MnO6Pb2Ti (P4/mmm, tetragonal) was studied in r2SCAN+rVV10, where its computed E_g equals 0.00 eV.
InO3Sc (R32, rhombohedral) (uniaxial [1-100] strain of +1%, laterally clamped) was studied in vdW-DF-cx, where its computed E_g equals 2.82 eV.
Within PBE0@PBE, MgZnO2 (R3m) (+1% biaxial strain in the (10-10) plane) is found to have a computed E_g of 4.01 eV. In experiments on Mg0.5Zn0.5O (alloy), the band gap is 4.5 eV (film).
indium vanadate (InVO4) (I41/a, tetragonal) was studied in B3LYP, where its computed E_g equals 3.36 eV.
Al3CoCuNi (P3m1, trigonal) was studied in DFT-PBE, where its computed E_g equals 0.00 eV.
Within DFT-PBEsol, sodium carbonate (Na2CO3) (C2/m, monoclinic) (under biaxial strain of -1.2% in the (001) plane) is found to have a computed E_g of 3.78 eV.
NbSiC2 (P63mc) was studied in TPSS, where its computed E_g equals 0.00 eV.
Within DFT-HSE06, ZnGeSb2 (R3m) is found to have a computed E_g of 0.00 eV.
Within DFT-PBEsol, S5Se3Zn8 (P3m1, trigonal) is found to have a computed E_g of 1.41 eV.
Within DFT-PBEsol, an isolated sheet of GST124 (GeSb2Te4) is found to have a computed E_g of 0.29 eV.
Within DFT-r2SCAN, C2SiSn (P-4m2, tetragonal) is found to have a computed E_g of 1.43 eV.
Within GW (G0W0 from PBE), NbO5Ta (Pm, monoclinic) is found to have a computed E_g of 2.99 eV.
Within HSE06@PBE, CsAu3SbCl (P3m1) is found to have a computed E_g of 1.13 eV.
high quartz (silica) (under biaxial strain of +2% in the (0001) plane) was studied in HSE06@PBE, where its computed E_g equals 7.30 eV. In experiments on unstrained SiO2 (phase not stated), the band gap is 9.0 eV (300 K).
Within GW (G0W0 from PBEsol), hexagonal cadmium sulfide is found to have a computed E_g of 1.98 eV. Measurements on it find a band gap of 2.42 eV (hexagonal).
Within DFT-PBEsol, GeMn3 (P63/mmc, hexagonal) is found to have a computed E_g of 0.00 eV. In experiments on GeMn3 (phase not stated), the band gap is 0 eV (a metal, no gap).